Calculated properties

| crystal | method | result |
|---|---|---|
| Fm-3m ZrB12(110) on R32 Ga7Te10(01-12) | r²SCAN+rVV10 | shortest distance across 2.06 Å; interface dipole 0.09 eV |
| LaCuO<sub>3</sub>(10-14) (R-3c)/SiC<sub>2</sub>N<sub>4</sub>(110) (Pn-3m) interface | r²SCAN+rVV10 | shortest distance across 1.60 Å; interface dipole 0.01 eV |
| PtSe<sub>2</sub>(0001) (P-3m1)/TiS<sub>3</sub>(10-1) (P2<sub>1</sub>/m) interface | r²SCAN+rVV10 | shortest distance across 3.19 Å; interface dipole -0.10 eV |
| Ho(10-10) (P6<sub>3</sub>/mmc)/LaAlO<sub>3</sub>(110) (Pm-3m) interface | r²SCAN+rVV10 | shortest distance across 2.22 Å; interface dipole 0.65 eV |
| LaPb<sub>3</sub>(100) (Pm-3m)/Ba<sub>2</sub>HfS<sub>4</sub>(001) (I4/mmm) interface | r²SCAN+rVV10 | shortest distance across 2.78 Å; interface dipole 0.77 eV |
| R-3m NaInSe2(10-14) on P-43m Cu3TaSe4(100) | r²SCAN+rVV10 | shortest distance across 2.50 Å |
| P63/mmc Tc(10-11) on Pmn21 Cu3PSe4(010) | r²SCAN+rVV10 | shortest distance across 2.33 Å; interface dipole -0.02 eV |
| TmTl(100) (Pm-3m)/AcOBr(001) (P4/nmm) interface | r²SCAN+rVV10 | shortest distance across 2.81 Å; interface dipole 0.47 eV |
| HoS(100) (Fm-3m)/RbHoS<sub>2</sub>(10-11) (R-3m) interface | r²SCAN+rVV10 | shortest distance across 2.78 Å; interface dipole 0.67 eV |
| Ti<sub>2</sub>GaC(10-10) (P6<sub>3</sub>/mmc)/Te(10-10) (P3<sub>1</sub>21) interface | r²SCAN+rVV10 | shortest distance across 2.51 Å; interface dipole -0.32 eV |
| TaB<sub>2</sub>(10-12) (P6/mmm)/BaTe(100) (Fm-3m) interface | r²SCAN+rVV10 | shortest distance across 2.82 Å; interface dipole 1.30 eV |
| NdPt<sub>2</sub>(111) (Fd-3m)/Ta<sub>2</sub>O<sub>5</sub>(100) (C2/c) interface | r²SCAN+rVV10 | shortest distance across 2.30 Å; interface dipole -1.05 eV |